DFT results

- Ru(CH2CHCHCH2)(ads) on Ru(0001): RPBE//rev-vdW-DF2 (remark: the same calculation in rev-vdW-DF2 missed its lab check) formation energy (against Ru(s), CH4(g) and H2(g)) 5.17 eV